Computed values

| crystal | symmetry | case | functional | remark | result |
|---|---|---|---|---|---|
| amorphous InGaZnO4 bearing 6.9 OH groups per square nanometer | - | C atom (in C2H6AlO; bonded to 2 H, C and Al) of the adsorbed product of the step O-AlEt2* + H2O → O-AlEt(OH)* + C2H6 (earlier: AlEt3 monomer binds at O-H and loses Et as C2H6), 0.86 nm⁻² coverage | r2SCAN+rVV10 | one small patch, and a learned potential made the glass; the surface is metastable, as it has a lower form; the product may have lower forms | C–H bond length 1.10 Å; length of the C–C bond 1.54 Å; C–Al bond length 1.96 Å; vertical position with respect to the top non-H surface atom prior to adsorption 1.8 Å |
| wurtzite AlN | P63mc | Si on Al's site next to Y on Al's site, charge 0, C1 symmetry, atom: the defect's Si, with 4 N as neighbours | RPBE at r2SCAN's lattice | - | largest wavenumber from the one-atom partial Hessian (rest of the lattice frozen) 554 cm-1 |
| amorphous indium-gallium oxide (3:1 In:Ga) | - | In atom (bonded to 6 O; 3.48 Å from the defect) at an O vacancy holding one H (charge -1; as H on metal; the missing O was bonded to 2 In and 2 Ga; nearest metals Ga at 1.8 Å, In at 2.3 Å, In at 2.6 Å, Ga at 3.4 Å and Ga at 3.5 Å) | LAK on r2SCAN geometries | such values missed their lab check, which had only other elements; a learned potential made the glass; the structure isn't a minimum in HSE06; it may ionize in a larger cell; metals trap two of the electrons, and in HSE06 such forms are almost never as stable as charge +1; includes a lasting rearrangement of the glass | C_Q (e²qQ/h) of ¹¹⁵In 68 MHz |
| 3C-SiC | F-43m | Be on Si's site, 3C polytype, charge -1, spin 1/2, about C3v symmetry, nucleus: Si with 4 C at 1.88 to 1.89 Å, 4.64 Å from the atom with the most spin, mean of 3 alike | DD-PBE0 on HSE06 geometries | - | net spin within the atom's Voronoi cell 0.005 electrons |
| tetragonal STO | - | manganese at the titanium position, charge -2, spin 5/2, about Ci symmetry, nucleus: Ti with 6 O at 1.81 to 2.03 Å, 3.88 Å from the atom with the most spin, mean of 4 alike | DD-PBE0 on HSE06 geometries | not checked against measurements; some of the distortion may be the host's own | nuclear quadrupole coupling constant C_Q of ⁴⁷Ti -24.1 MHz |
| P63mc GaN containing 1.2×10²¹ cm⁻³ of Zr_Ga substitutional defects (2.78% of Ga sites) | - | periodically doped with neutral impurities, r2SCAN cell parameters from before doping, excluding SOC | LAK on r2SCAN geometries | not checked against measurements | change in VBM energy due to doping, with the host atom cores as reference -0.071 eV; spectral weight retained by the valence band edge 92 %; Zr character at the top of the valence band 0.3 %; doping-induced conduction band edge shift (aligned at the host cores) -0.010 eV; Bloch spectral weight of the CB edge 97 %; Zr character at the bottom of the conduction band 0.5 % |
| Ba4Zr3O10 in the Ruddlesden-Popper structure | - | (001) film, biaxial ε = +2%, Cmce structure, a and b (a ≤ b) along the ideal RP cell | r2SCAN+rVV10 | this method missed its lab check; r2SCAN+rVV10 missed a lab check of how strain shifts anatase's soft mode | soft-mode frequency ω_s in the a direction 82 cm-1; wavenumber of the soft transverse optical phonon polarised along b 82 cm-1; c-axis soft-mode frequency 133 cm-1; relative weight of the soft mode in the phonon part of the permittivity (E ∥ a) 0.43; proportion of the ionic dielectric response along b arising from the soft phonon 0.43; fractional soft-mode contribution to ε_ion along c 0.36 |
| β-Si3N4(0001) slab terminated by 6.0 NH2 and 6.0 NH per square nanometer of surface | - | Si atom (in C4H13N2Si; bonded to H and 2 N, and to N of the surface) of the adsorbed product of the step N-SiH2(NEt2)* + NH2 → N-SiH(NH2)(NEt2)* + H (earlier: SiH2(NEt2)2 binds at N-H and loses NEt2 as HNEt2), 0.67 nm⁻² coverage | r2SCAN on r2SCAN+rVV10 geometries | the product may have lower forms | Si Bader charge (ground state) 2.99 e; Bader charge of Si with the core hole (hole charge included) 2.78 e; adsorbate's uptake of Bader electrons in response to core ionisation (overstates the charge transfer) 0.31 |
| slab model of the monoclinic ZrO2 (111) surface (P21/c, free-standing, 6 cation layers) | - | bare, doped with 2 N for O and 1 O vacancy per 49 Å² cell, dopants in the second cation layer | PBEsol on r2SCAN+rVV10 geometries | the same calculation in r2SCAN+rVV10 missed its lab check; includes a lasting rearrangement of the host; includes a move of the O vacancy to the surface | ΔE_seg referenced to the centre of the slab (negative favours segregation) -0.362 eV per N |
| α-quartz silica | P3221 | complex formed by arsenic at the silicon position and aluminum at the silicon position, minimum-energy configuration at every charge state | hybrid DFT (HSE06) | not checked against measurements | lowest principal elastic dipole moment at charge 0 (positive sign: defect expands the lattice) -1.5 eV; intermediate eigenvalue of the elastic dipole tensor in charge state 0 (positive for lattice expansion) 0.7 eV; largest eigenvalue of the defect force-dipole tensor at charge 0 (positive when the defect expands the lattice) 2.7 eV |
| amorphous indium-zinc oxide (1:5 In:Zn) | - | O atom (neighbours Zn at 1.89 Å (which has 4 O), Zn at 1.96 Å (4 O), Zn at 2.07 Å (5 O), In at 2.24 Å (6 O); 3.65 Å from the defect) at an O vacancy holding one H (charge -1; as H on metal; the missing O was bonded to 2 In and 2 Zn; nearest metals Zn at 1.8 Å, In at 2.3 Å, In at 2.4 Å, Zn at 2.7 Å and Zn at 3.6 Å) | r2SCAN ΔSCF | not checked against measurements; a learned potential made the glass; it may ionize in a larger cell; metals trap two of the electrons, and in HSE06 such forms are almost never as stable as charge +1; without the cell's charged background, about 0.2 eV higher per unit of positive charge | O 1s core-level shift (CLS) from the mean O binding energy in the pristine film -0.49 eV |
| thermal ALD of CuAl on Al/Cu-terminated η2-CuAl(001) (axes b < c < a) from [Cu(iPr-amd)]2, then Al(CH3)3, then H2 | - | doses: 10 Pa for 2 s then 100 Pa for 10 s then 100 Pa for 10 s, with 5 s purges, iPr-amd: N,N'-diisopropylacetamidinate | a mean-field microkinetic model on RPBE//rev-vdW-DF2 (worse than guessing on published processes) | this model missed its lab check; growth from the precursor alone may be false; the precursor already loosens a ligand as it lands; the model has no sink for the precursor's carbon, so any that stays limits growth; saturation is unsure, as dense layers rebuild the surface; no growth of CuAl; that may be false, as this functional puts deposition too far uphill; not yet steady | net Al growth per cycle at 100 °C -0.0077 atoms/nm²; net Cu growth per cycle at 100 °C 0.023 atoms/nm² |
| aluminum arsenide | - | complex formed by a missing arsenic atom and carbon at the arsenic position, charge +2, Cs symmetry, local vibrational mode: the 8th highest of 8, mostly of atoms other than the defect's C, in a phonon gap | DFT (r2SCAN) | its lab check passed, but had no case like this; the structure may be metastable in r2SCAN | harmonic isotope shift ν(¹³C) − ν(¹²C) for substitution of the defect C atom -0.8 cm-1 |
| SiO2/Si(001) | - | Si dangling bond (backed by three Si, a model of the Pb1 centre) near the interface, 0.6 Å into the Si from interface 2, total charge 0, reaction: Si-H + H2S → Si-SH + H2 | r2SCAN+rVV10 | one path at one site in one model; not checked against measurements | transition-state energy E_TS referenced to the isolated neutral passivated dangling bond and H2S(g) 2.00 eV; final-state energy relative to the isolated neutral passivated site and gas-phase H2S 0.14 eV |
| gallium arsenide | - | complex formed by oxygen at the arsenic position and beryllium at the gallium position, charge -1, spin 1/2, about Cs symmetry, nucleus: Ga with 4 As at 2.45 to 2.46 Å, 4.05 Å from the atom with the most spin, mean of 2 alike | hybrid DFT (HSE06) | this charge is never the stable one; the isotropic part lacks core polarization | smallest-magnitude principal value of the ⁶⁹Ga hyperfine tensor 131 MHz; intermediate-magnitude principal value of the ⁶⁹Ga hyperfine tensor 133 MHz; largest-magnitude principal value of the ⁶⁹Ga hyperfine tensor 149 MHz |
| hexagonal Ta5N6 | P63/mcm | interstitial hydrogen (H_i) diffusion, rate-limiting transition state for 3D diffusion, H adjacent to 1 N | DFT (r2SCAN) | the real crystal is probably full of vacancies, unlike this ideal one; rough, from a coarse k-mesh | relaxation volume ΔV_rel 4.4 Å³ |